crystal	system	method	remark	free energy of adsorption with harmonic vibrational contributions at 200 °C and 10 Pa [eV]	free energy of adsorption with harmonic vibrational contributions at 300 °C and 10 Pa [eV]	free energy of adsorption with harmonic vibrational contributions at 400 °C and 10 Pa [eV]
Mo(C6H6)2 adspecies on the Si termination of Mo5Si3(110)	-	r2SCAN+rVV10//rev-vdW-DF2	the same calculation in rev-vdW-DF2 missed its lab check on binding energies	0.06	0.30	0.54
MeCpH adsorbed on Al-terminated D023-ZrAl3(110)	MeCpH: 1-methylcyclopentadiene	rev-vdW-DF2	this method missed its lab check on binding energies	0.22	0.50	0.78
Al(CH2CHCH2)Cl2 adspecies on the Al termination of Ni2Al3(10-11)	-	r2SCAN+rVV10//rev-vdW-DF2	the same calculation in rev-vdW-DF2 missed its lab check on binding energies	-1.42	-1.11	-0.80
Rh(100) with adsorbed CF4	-	r2SCAN+rVV10//rev-vdW-DF2	the same calculation in rev-vdW-DF2 missed its lab check on binding energies	0.81	1.01	1.21
Al(CH3CH(CH2)CH3)F2 adsorbed on Al-terminated NiAl(100)	-	r2SCAN+rVV10//rev-vdW-DF2	the same calculation in rev-vdW-DF2 missed its lab check on binding energies	-1.60	-1.32	-1.04
atomic F adsorbed on Al/Cu-terminated θ-CuAl2(101)	-	RPBE//rev-vdW-DF2	the same calculation in rev-vdW-DF2 missed its lab check on binding energies	-4.05	-3.86	-3.66
O2 surface species on C54-TiSi2(131) with Si and Ti in the outermost layer (axis lengths a < b < c)	-	RPBE//rev-vdW-DF2	the same calculation in rev-vdW-DF2 missed its lab check on binding energies; some starts fell apart, so it may be short-lived	-1.28	-1.04	-0.79
SiHF3 adsorbed on Si-terminated ZrSi2(021) (axes c < a < b)	-	optB88-vdW//rev-vdW-DF2	the same calculation in rev-vdW-DF2 missed its lab check on binding energies	0.82	1.03	1.24